formula  symmetry  system  theory  remark  result
a-InGaZnO4 at a low density of 4.75 g/cm³  -  O atom (bonded to 1 In and 2 Zn; 3.10 Å from the defect) at interstitial H (charge +1; as a hydroxyl; nearest metals In at 2.6 Å, In at 2.7 Å, Zn at 3.0 Å, Zn at 3.6 Å and Zn at 3.8 Å)  r2SCAN  not checked against measurements; a learned potential made the glass; without the cell's charged background, about 0.2 eV higher per unit of positive charge; with the core hole its sign may differ  initial-state O 1s binding energy relative to the average for oxygen in the defect-free film -0.46 eV; change in the atom's initial-state O 1s binding energy on introducing the defect 0.13 eV
HfCo6Ge6  No. 191  DFT-r2SCAN optimised crystal structure  r2SCAN + spin-orbit coupling + Boltzmann transport with a constant mean free path  the same calculation in r2SCAN missed its lab check; so anisotropic that a polycrystal's value can lie far from the mean  apparent Hall density at T = 295 K based on the magnitude of the average RH 3.12 ×10²² cm⁻³; carrier Hall mobility normalised to a mean free path of 1 nm at 295 K 1.24 cm2/V·s
m-HfO2  -  sulfur-for-oxygen substitution, charge +2, on the O site with 3 Hf at 2.04 to 2.14 Å, atom: O with 1 S at 1.72 Å and 3 Hf at 2.15 to 2.27 Å, 1.7 Å from the defect  r2SCAN  -  ground-state Bader charge of O -1.18 e; Bader charge difference Δq of O (defective minus pristine crystal) 0.11 e
Nb4N3  No. 139  tungsten diffusing by the vacancy mechanism, on the Nb sublattice, in a pair with one Nb vacancy  r2SCAN  this method missed its lab check  activation energy of diffusion at a fixed vacancy concentration 3.66 eV